DFT results

1. Pt7SnSi2 in I4/mmm, no. 139: DFT-r2SCAN B0 223 GPa
2. C10H17N5O5 in P2_1, no. 4: r2SCAN+rVV10 shifted to the HSE06 gap threshold energy for direct absorption of 1 per micrometer 5.44 eV, calculated offset of the absorption onset above the band gap 0.21 eV, threshold energy for direct absorption of 10 per micrometer 5.83 eV, linear absorption coefficient (direct transitions, 589 nm) 0.00 per μm, ideal solar cell efficiency for a 0.5 μm thick absorber with direct absorption only 0.0 %
3. V2Zn in Fmmm: DFT-r2SCAN (remark: metallic, and in good metals electrons carry most of the heat) K/μ 2.22, vl 6.16 km s⁻¹, shear sound velocity 3.27 km s⁻¹, vm 3.65 km s⁻¹, Debye temperature TD 458 K, theoretical minimum κL 1.3 W/(m K)
4. YZrIn2 in P4/mmm, no. 123: DFT-r2SCAN volume-normalized absorption cross section of a small nanosphere in water (400–700 nm) 14 μm²/μm³, volume-normalized absorption cross section of a small nanosphere in water (700–1350 nm) 6.7 μm²/μm³
5. Sr3GdSb3 in Cc, no. 9: DFT-HSE06 calculated minimum direct energy gap 1.26 eV, calculated band gap in the presence of spin-orbit coupling 0.88 eV
6. PuGeON in Pmmn: DFT-r2SCAN nearest-neighbour Ge–N distance 2.02 angstrom, nearest-neighbour Pu–O distance 2.21 angstrom
7. SrCaSn in Pnma, no. 62: DFT-r2SCAN E_hull 0.0 meV/atom, cohesive energy Ec 3.19 eV atom⁻¹, calculated density 3.90 g/cm^3, formation energy E_f calculated with spin–orbit coupling (SOC) -0.809 eV atom⁻¹
8. Ta7Ru6B8 in P6/m: DFT-r2SCAN average QTAIM atomic volume of Ta 11.8 Å^3, average QTAIM atomic volume of Ru 15.5 Å^3, average QTAIM atomic volume of B 8.5 Å^3
9. YScSe3 in C2/m, no. 12: r2SCAN+rVV10 stiffness coefficient c46 5.5 GPa
10. La2Pt6AlGe in C2/m: DFT-r2SCAN plasma frequency ωp 2.92 eV, rms Fermi velocity ⟨v_F²⟩^(1/2) 4.71 ×10⁵ m/s, product of resistivity and mean free path 29.0 ×10⁻¹⁶ Ω m², minimum unscreened plasma frequency 2.47 eV, Drude plasma energy (maximum over directions) 3.50 eV, ρλ product along the best axis 22.5 ×10⁻¹⁶ Ω m²
11. BaAgAs2 in Cmcm: r2SCAN+rVV10 mean atomic volume 24.9 A^3/atom
12. ErIrSi in Pnma, no. 62: DFT-r2SCAN plasma frequency ωp 2.70 eV, rms Fermi velocity ⟨v_F²⟩^(1/2) 3.99 ×10⁵ m/s, product of resistivity and mean free path 28.2 ×10⁻¹⁶ Ω m², minimum unscreened plasma frequency 2.21 eV, Drude plasma energy (maximum over directions) 3.11 eV, ρλ product along the best axis 21.2 ×10⁻¹⁶ Ω m²
13. YSc2 in R-3m: DFT-r2SCAN volume-normalized absorption cross section of a small nanosphere in water (400–700 nm) 20 μm²/μm³, volume-normalized absorption cross section of a small nanosphere in water (700–1350 nm) 5.2 μm²/μm³
14. C12H12Cl2CoN2 in P-1: DFT-HSE06 calculated Eg 4.11 eV
15. Y3Zn9Al2 in Immm, no. 71: DFT-r2SCAN lightness (L*) 80, a* value -1, b* value 1, colour coordinate C* (CIELAB) 1
16. Li4CaIn8 in I4/mmm: DFT-r2SCAN real part ε1 of the complex permittivity for 633 nm light -17, imaginary part of the relative permittivity at 633 nm 23
17. CaAu7Zn5 in Imm2, no. 44: DFT-r2SCAN stiffness coefficient c44 25.2 GPa, stiffness coefficient c55 11.7 GPa, stiffness coefficient c66 5.2 GPa
18. Cs2EuNb6Br18 in R-3: r2SCAN+rVV10 shear modulus 14.3 GPa, elastic modulus (E) 36.0 GPa, Poisson ratio (ν) 0.26, calculated density 5.17 g/cm^3, modulus of hydrostatic compression 24.8 GPa, universal elastic anisotropy index 0.60
19. CaNd2S2F4 in I4/mmm, no. 139: DFT-r2SCAN me* in the ab plane 0.33 m_0, electron effective mass along c 1.5 m_0
20. ZrTi4Ni in P4/mmm, no. 123: DFT-r2SCAN ΔHf -0.09 eV atom⁻¹
21. Nb2AuC in R3m, no. 160: DFT-r2SCAN electronic density of states at the Fermi level N(EF) 0.68 per eV per atom
22. K3LiPu2Se6 in C2/m, no. 12: r2SCAN+rVV10 nearest-neighbour Pu–Se distance 2.83 angstrom, nearest-neighbour Li–Se distance 2.89 angstrom, nearest-neighbour K–Se distance 3.26 angstrom
23. ZrTa2Nb6 in C2/m: DFT-r2SCAN mean atomic volume 18.5 A^3/atom
24. NaAcI4 in C2/m, no. 12: r2SCAN+SOC spin-splitting energy ΔE (VB) 0.00 meV, VB spin-splitting coefficient α 0.00 eV Å, SOC-induced conduction-band spin splitting 0.00 meV, CB spin-splitting coefficient α 0.00 eV Å